Calculated properties

MgHfZrAg (P4mm) was studied in r²SCAN, where its room-temperature resistivity equals 17.0 uOhm cm. Nb₃MoCN₂ (Immm) was studied in r²SCAN, where its room-temperature resistivity equals 38.3 uOhm cm. Hf₄Zr (I4/m) was studied in r²SCAN, where its room-temperature resistivity equals 47.3 uOhm cm. Within PBEsol, TaIrAl (P-62m) is found to have a room-temperature resistivity of 57.2 uOhm cm. Within PBEsol, Zr2VN3 (Amm2) is found to have a room-temperature resistivity of 60.3 uOhm cm. gamma-TiAl (P4/mmm) was studied in PBEsol, where its room-temperature resistivity equals 19.2 uOhm cm. Experimentally, TiAl (phase not stated) has a resistivity of 48.5 μΩ cm (fused sample). SrRh₂Ge₂ (I4/mmm) was studied in PBEsol, where its room-temperature resistivity equals 15.1 uOhm cm. Within r²SCAN, CdAg (R-3m) is found to have a room-temperature resistivity of 4.3 uOhm cm. In the lab, CdAg (Pm-3m) shows a resistivity of 6.6 μΩ cm (298 K). Within r²SCAN, TiVMo₂N₂ (Imm2) is found to have a room-temperature resistivity of 30.6 uOhm cm. ZrPt₂Cu (I4/mmm) was studied in PBEsol, where its room-temperature resistivity equals 9.9 uOhm cm. OsO2 (P42/mnm) (+1.8% shear strain between [110] and [001]) was studied in PBEsol, where its room-temperature resistivity equals 30.2 uOhm cm. In experiments on unstrained OsO2 (P42/mnm), the resistivity is 60 μΩ cm (300 K). Within r²SCAN, IrNi (Pmmn) is found to have a room-temperature resistivity of 11.6 uOhm cm. CaTiGa (P4/nmm) was studied in r²SCAN, where its room-temperature resistivity equals 41.0 uOhm cm. TiNiB₄ (Cmmm) was studied in PBEsol, where its room-temperature resistivity equals 41.2 uOhm cm. BaZn2InSn (I-4m2) was studied in PBEsol, where its room-temperature resistivity equals 19.2 uOhm cm. Sr₂Si₃Al (P-6m2) (in the Sr₂Ga₃Al lattice) was studied in r²SCAN, where its room-temperature resistivity equals 57.9 uOhm cm. Within PBEsol, tetragonal MoB is found to have a room-temperature resistivity of 13.2 uOhm cm. When MoB (I41/amd) is measured, the resistivity is 45 μΩ cm (α, tetragonal). Zr₂WRh (P4/mmm) was studied in PBEsol, where its room-temperature resistivity equals 19.1 uOhm cm. Nb₄B₂SnSb (P-6m2) was studied in PBEsol, where its room-temperature resistivity equals 21.8 uOhm cm. Within PBEsol, RuPdZnGa (Pmmm) is found to have a room-temperature resistivity of 7.1 uOhm cm. Nb5MoCN5 (P3m1) was studied in PBEsol (remark: doubtful), where its room-temperature resistivity equals 27.9 uOhm cm. Within PBEsol, Cd4Pd2GaAl (P-6m2) (on the lattice of Mg4Pd2GaAl) is found to have a room-temperature resistivity of 7.9 uOhm cm. HfNbMo₂ (Pm) was studied in r²SCAN, where its room-temperature resistivity equals 17.6 uOhm cm. Within PBEsol, TiPtNiZn (I-4m2) (remark: doubtful) is found to have a room-temperature resistivity of 51.3 uOhm cm.